Computed values

r²SCAN predicts that chalcopyrite BeGeP2 has a V/N of 17.5 Å3/atom.
r²SCAN predicts that FeOsSi2 (space group P21) has a V/N of 12.4 Å3/atom.
r²SCAN+rVV10 gives Ti2NbBi (space group P42/mmc) a V/N of 18.7 Å3/atom.
r²SCAN gives IrAl3 (space group P63/mmc) a V/N of 15.3 Å3/atom.
r²SCAN predicts that MnGe (space group P213) has a V/N of 14.3 Å3/atom.
r²SCAN0 predicts that BiAl(BO3)2 (space group R-3) has a V/N of 10.0 Å3/atom.
HSE06 gives HgTeO4 (space group C2/c) a V/N of 17.5 Å3/atom.
r²SCAN predicts that Dy6TlSi2 (space group P-62m) has a V/N of 26.4 Å3/atom.